Computed values

Crystal & System & Method & Remark & Transition level above valence band of 4H-SiC (+1/0) [eV] & Transition level below conduction band of 4H-SiC (+1/0) [eV] & Transition level above valence band of amorphous SiO2 (+1/0) [eV] & Transition level below conduction band of amorphous SiO2 (+1/0) [eV] \\
\hline
carbon interstitial near the interface of nitrided SiO$_2$ on polar 4H-SiC surfaces & 2.2 Å into the amorphous SiO2 from interface 2, the C face, (000-1), of 4H-SiC against nitrided SiO2, bonded to 1 O + 1 Si at charge +2, bonded to 1 O + 2 Si at charge -2 & HSE06 & one site in one model; a metastable level; includes a wider rearrangement of the stack; this method missed its lab check & 0.44 & 2.70 & 2.73 & 4.74 \\